PET-MAD-S 1.6 (machine-learned potential) run on Pb2SnS2Se [Imm2], -2% uniaxial strain along [100] finished: atomic volume = 26.9 Å³/atom
PET-MAD-S 1.6 (machine-learned potential) run on MgO4Zn3 [Cm, #8] finished: atomic volume = 11.8 Å³/atom
r²SCAN run on beta-trigermanium tetranitride [P63/m, #176] finished: atomic volume = 12.3 Å³/atom
PET-OMat-S (machine-learned potential) run on Al7CsGeSr [P4mm, #99] finished: atomic volume = 23.6 Å³/atom
GGA-PBE run on LaMgMoO6Rb [F-43m, #216] finished: atomic volume = 12.8 Å³/atom
LDA run on GeSe2Sn [Pmc21, #26] finished: atomic volume = 23.7 Å³/atom
PET-OMAD-S (machine-learned potential) run on YSc2In2N5 [R-3m], +1.6% biaxial strain in the (0001) plane finished: atomic volume = 12.6 Å³/atom
GGA-PBE run on Al4BN6Y [P3m1, #156] finished: atomic volume = 11.0 Å³/atom